First-principles data

Calculations on YNiB4 (Cmmm, orthorhombic) with r2SCAN meta-GGA yield an Y 4d contribution to N(EF) in states per eV per Y atom of 0.32, a Ni 3d contribution to N(EF) in states per eV per Ni atom of 0.81 and a B 2p contribution to N(EF) in states per eV per B atom of 0.19. Calculations on Nb2Ga5 (P4/mbm, tetragonal) with r2SCAN meta-GGA yield a mean Bader effective charge QB of Nb of 0.73 e and a mean Bader effective charge QB of Ga of -0.29 e.